DFT results

Calculations on a Ti₄SiN₃(10-10) slab (P6₃/mmc, No. 194) with PBEsol yield a surface energy of 1.8 J/m^2.